C12H14O2S (P21) by r²SCAN+rVV10 shifted to the HSE06 gap → onset of direct absorption at 1 per μm 3.65 eV, computed onset above band gap 0.11 eV, onset of direct absorption at 10 per μm 4.73 eV, direct absorption at 589 nm 0.00 per μm, efficiency of an ideal solar cell 0.5 μm thick by direct absorption 0.7 %
Ga2FeSe2S2 (C2) by r²SCAN shifted to the HSE06 gap → onset of direct absorption at 1 per μm 2.93 eV, computed onset above band gap 0.22 eV, onset of direct absorption at 10 per μm 4.18 eV, direct absorption at 589 nm 0.00 per μm, efficiency of an ideal solar cell 0.5 μm thick by direct absorption 4.6 %
α-copper(II) nitrate by r²SCAN shifted to the HSE06 gap → onset of direct absorption at 1 per μm 3.97 eV, computed onset above band gap 0.01 eV, onset of direct absorption at 10 per μm 4.23 eV, direct absorption at 589 nm 0.00 per μm, efficiency of an ideal solar cell 0.5 μm thick by direct absorption 0.0 %
Li4CoFe3P4O16 (Pm) by r²SCAN+U shifted to the HSE06 gap → onset of direct absorption at 1 per μm 4.52 eV, computed onset above band gap 1.11 eV, onset of direct absorption at 10 per μm 6.42 eV, direct absorption at 589 nm 0.00 per μm, efficiency of an ideal solar cell 0.5 μm thick by direct absorption 0.1 %
ordered Cs1.5K0.5ZnBr4 (P-3m1) by r²SCAN+rVV10 shifted to the HSE06 gap → onset of direct absorption at 1 per μm 5.17 eV, computed onset above band gap 0.03 eV, onset of direct absorption at 10 per μm 5.97 eV, direct absorption at 589 nm 0.00 per μm, efficiency of an ideal solar cell 0.5 μm thick by direct absorption 0.0 %
RbGd(SO4)2·H2O (P21/c) by r²SCAN shifted to the HSE06 gap → onset of direct absorption at 1 per μm 7.42 eV, computed onset above band gap 0.02 eV, onset of direct absorption at 10 per μm 9.76 eV, direct absorption at 589 nm 0.00 per μm, efficiency of an ideal solar cell 0.5 μm thick by direct absorption 0.0 %
MnCd3Cl8 (R-3m) by r²SCAN+U+rVV10 shifted to the HSE06 gap → onset of direct absorption at 1 per μm 5.29 eV, computed onset above band gap 0.98 eV, onset of direct absorption at 10 per μm 5.97 eV, direct absorption at 589 nm 0.00 per μm, efficiency of an ideal solar cell 0.5 μm thick by direct absorption 0.0 %
Al3NaRb2F12 (R-3m) by r²SCAN shifted to the HSE06 gap → onset of direct absorption at 1 per μm 9.42 eV, computed onset above band gap 0.29 eV, onset of direct absorption at 10 per μm 10.47 eV, direct absorption at 589 nm 0.00 per μm, efficiency of an ideal solar cell 0.5 μm thick by direct absorption 0.0 %
C14H16N2O3 (P-1) by r²SCAN+rVV10 shifted to the HSE06 gap → onset of direct absorption at 1 per μm 3.46 eV, computed onset above band gap 0.08 eV, onset of direct absorption at 10 per μm 3.60 eV, direct absorption at 589 nm 0.00 per μm, efficiency of an ideal solar cell 0.5 μm thick by direct absorption 1.4 %
KBN2H6 (P21) by r²SCAN+rVV10 shifted to the HSE06 gap → onset of direct absorption at 1 per μm 6.04 eV, computed onset above band gap 0.05 eV, onset of direct absorption at 10 per μm 6.51 eV, direct absorption at 589 nm 0.00 per μm, efficiency of an ideal solar cell 0.5 μm thick by direct absorption 0.0 %
Li4GeO4 (Cmcm) by r²SCAN shifted to the HSE06 gap → onset of direct absorption at 1 per μm 6.24 eV, computed onset above band gap 0.05 eV, onset of direct absorption at 10 per μm 6.75 eV, direct absorption at 589 nm 0.00 per μm, efficiency of an ideal solar cell 0.5 μm thick by direct absorption 0.0 %
CeSi3N5 (P212121) by r²SCAN shifted to the HSE06 gap → onset of direct absorption at 1 per μm 4.28 eV, computed onset above band gap 0.00 eV, onset of direct absorption at 10 per μm 6.21 eV, direct absorption at 589 nm 0.00 per μm, efficiency of an ideal solar cell 0.5 μm thick by direct absorption 0.0 %